First-principles data

Ba2SrPbHf4O12 (I4/mmm)
functional: DFT (r2SCAN)
E_mix (ref. BaSrHf2O6 and BaPbHf2O6, both P4/mmm): -0.228 meV per atom